MACE-MPA-0 (machine-learned potential) gives monoclinic GaO$_5$SrTa (space group C2/c, no. 15) a lowest optical phonon frequency at Γ (imaginary shown as negative) of 64.99 cm⁻¹. SevenNet-l3i5 (machine-learned potential) gives CuCo5 (space group C2/m) a lowest optical phonon frequency at Γ (imaginary shown as negative) of 99.00 cm⁻¹. PET-MAD-S 1.6+D3(BJ) (machine-learned potential) predicts that trigonal Fr$_2$H$_6$Ti (space group P$\bar{3}$m1, no. 164) has a lowest optical phonon frequency at Γ (imaginary shown as negative) of -205.0 cm⁻¹. r2SCAN gives tetragonal ordered Ge$_{0.5}$Si$_{0.5}$O$_2$ (space group I4$_1$md, no. 109) (-3% biaxial strain in the (001) plane) a lowest optical phonon frequency at Γ (imaginary shown as negative) of 188.1 cm⁻¹, an ε$_∞$ (isotropic average) of 3.568, a n$_∞$ (orientational average) of 1.889 and an optical birefringence (extraordinary minus ordinary) of 0.089. SevenNet-l3i5 (machine-learned potential) predicts that MoFeB2 (space group Pnma) has a lowest optical phonon frequency at Γ (imaginary shown as negative) of 78.28 cm⁻¹. rVV10 predicts that triclinic C$_6$H$_6$N$_2$O$_2$Te (space group P$\bar{1}$, no. 2) (at 1 GPa) has a lowest optical phonon frequency at Γ (imaginary shown as negative) of 38.65 cm⁻¹. HSE06 gives orthorhombic Cu$_3$V (space group Pmmn, no. 59) a lowest optical phonon frequency at Γ (imaginary shown as negative) of 87.88 cm⁻¹. SevenNet-0 (machine-learned potential) predicts that orthorhombic NiRu$_3$ (space group Imm2, no. 44) has a lowest optical phonon frequency at Γ (imaginary shown as negative) of 59.75 cm⁻¹. PET-OMat-S (machine-learned potential) gives monoclinic C$_6$HfMo$_2$V$_4$Zr (space group Pm, no. 6) a lowest optical phonon frequency at Γ (imaginary shown as negative) of 80.09 cm⁻¹. SevenNet-0 (machine-learned potential) gives rhombohedral AlInLa$_2$O$_6$ (space group R$\bar{3}$, no. 148) a lowest optical phonon frequency at Γ (imaginary shown as negative) of 58.43 cm⁻¹. PBEsol gives NbCu4 (space group I4/m) a lowest optical phonon frequency at Γ (imaginary shown as negative) of 133.2 cm⁻¹. EAM (force field) gives orthorhombic Fe$_6$NiPt$_5$ (space group Immm, no. 71) a lowest optical phonon frequency at Γ (imaginary shown as negative) of 63.96 cm⁻¹.